With r2SCAN, with a whole hole, we obtain for Br8NOs2 (space group C2/m) a N K-edge XANES first-peak cross section (full core hole) of 6.440 Mb, an energy of the first absorption maximum at the nitrogen K edge in the full-core-hole (FCH) approximation of 398.5 eV, an energy of the first inflection in the nitrogen K-edge XANES in the full core-hole (FCH) approximation of 398.1 eV and a position of the nitrogen K-edge absorption maximum in the full core-hole (FCH) approximation of 398.5 eV.